Computed values

Task: estimate the r2SCAN+rVV10 result for CsHgCl3 [P32].
Answer: effective mass of conduction electrons within the a–b plane 0.45 m_0 and electron m* (∥ c) 0.49 m_0

Q: What does DFT (r2SCAN) give for K3Tl2O4 [#15]?
A: The average Bader charge of K is 0.82 e, the average Bader charge of Tl is 1.13 e and the average Bader charge of O is -1.18 e.

Task: estimate the DFT (r2SCAN) result for RhPd2Pt5 [#69].
Answer: Rh 4d contribution to N(EF) in states per eV per Rh atom 1.32, Pd 4d contribution to N(EF) in states per eV per Pd atom 0.88 and Pt 5d contribution to N(EF) in states per eV per Pt atom 1.05

Task: estimate the DFT (r2SCAN) result for Rh2HfAl [#123].
Answer: average Bader charge of Rh -1.68 e, average Bader charge of Hf 1.69 e and average Bader charge of Al 1.66 e

Q: What does DFT (r2SCAN) give for La8Si5Sb [I-4] (remark: metallic, and in good metals electrons carry most of the heat)?
A: The Pugh's ductility index (B/G) is 1.80, the P-wave velocity VP is 4.09 km s⁻¹, the sound velocity vT (shear mode) is 2.31 km s⁻¹, the mean acoustic wave velocity is 2.57 km s⁻¹, the TD is 247 K and the κL,min is 0.51 W/(m·K).

Q: What does DFT (r2SCAN) give for Fr2NaSbF6 [Fm-3m]?
A: The convex hull distance ΔE_hull is 68 meV/atom, the mass per unit volume is 6.04 g/cc and the formation energy with SOC is -2.750 eV atom⁻¹.

Q: What does DFT (r2SCAN) give for YFeSi2 [#11]?
A: The C11 is 235 GPa, the C12 is 67.4 GPa, the C13 is 29.7 GPa, the C22 is 209 GPa, the C23 is 54.1 GPa and the C33 is 188 GPa.

Task: estimate the r2SCAN+rVV10 result for Ba2BiMnSe5 [#36].
Answer: volume 29.5 A^3/atom

Q: What does r2SCAN+rVV10 give for MgAu4Bi5 [#12]?
A: The colour parameter L* is 84, the a* is 1, the b* coordinate in CIELAB colour space is 1 and the C* is 1.

Task: estimate the DFT (r2SCAN) result for Zr3Rh [I-42m].
Answer: Zr 4d contribution to N(EF) in states per eV per Zr atom 1.17 and Rh 4d contribution to N(EF) in states per eV per Rh atom 0.37

Q: What does r2SCAN+U give for K17Fe5O16 [#8]?
A: The C11 is 72.8 GPa, the C12 is 28.6 GPa, the C13 is 32.2 GPa, the C22 is 83.3 GPa, the C23 is 31.3 GPa and the C33 is 76.9 GPa.

Q: What does DFT (r2SCAN) give for BaMgAgAs2 [#119]?
A: The absorptive part of the interband relative permittivity at 0.5 eV is 18, the absorptive part of the interband relative permittivity at 0.75 eV is 11, the absorptive part of the interband relative permittivity at 1 eV is 8.1, the absorptive part of the interband relative permittivity at 1.25 eV is 6.3, the absorptive part of the interband relative permittivity at 1.5 eV is 4.7 and the absorptive part of the interband relative permittivity at 2 eV is 6.1.